PBEsol predicts that Cd3SSe2 (Immm) has a theoretical density of 6.844 g/cm^3, an average nearest-neighbour interatomic distance of 2.740 Å, an a of 3.909 Å, a b lattice parameter of 5.556 Å, a c of 11.78 Å and an average distance from the Cd site to its 6 nearest neighbors of 2.774 Å.

PBEsol gives VMo3Ge4Si4 (Imm2) an average volume per atom of 13.9 Å^3/atom.

LDA gives half-Heusler NiScSb an average volume per atom of 17.8 Å^3/atom.

rev-vdW-DF2 predicts that PtHf2Se4Te2 (P3m1, no. 156) has a density of states within about 0.2 eV of the Fermi energy of 0.191 states/eV per atom.